| crystal | system | functional | remark | effective coordination number (ECoN) of Na | maximum displacement d<sub>max</sub> of Na from its ideal site [Å] | ⟨Ti–X⟩ bond length [Å] | minimum Ti bond distance d<sub>min</sub> [Å] | effective coordination number (ECoN) of Ti | maximum displacement d<sub>max</sub> of Ti from its ideal site [Å] |
|---|---|---|---|---|---|---|---|---|---|
| perovskite CaTiO3 with 1 Na for Ca and 1 Ta for Ti in 8 formula units | one quasi-random cell, stress-free, space group P1 | r2SCAN+rVV10 | not checked against measurements | 7.3 | 0.09 | 1.951 | 1.844 | 5.9 | 0.11 |